We ran DFT-HSE06 on Mg$_2$ScSe$_3$ (space group C2/m, #12) and found that its computed band gap is 0.46 eV.